First-principles data

Q: What does r2SCAN+rVV10 give for KGaSb4 [Pnma]?
A: The lattice thermal conductivity along the a axis at room temperature from the Boltzmann transport equation with r2SCAN is 0.79 W/mK, the r2SCAN lattice thermal conductivity κL in the b direction at room temperature from the phonon Boltzmann equation is 3.37 W/mK, the lattice thermal conductivity along [001] at room temperature obtained by solving the BTE with r2SCAN force constants is 0.73 W/mK, the cutoff MFP giving half of the total lattice thermal conductivity at room temperature by the BTE with the r2SCAN meta-GGA is 17.9 nm, the directionally averaged lattice thermal conductivity κl at room temperature for a monoisotopic composition (Peierls–Boltzmann equation, r2SCAN) is 1.65 W/mK and the r2SCAN BTE 4ph share of heat-carrying phonon scattering at room temperature is 12.6 %.

Q: What does r²SCAN give for the (111) surface of Cu2CdSiSeS3 [Cm]?
A: The surface formation energy is 0.5 J/m^2.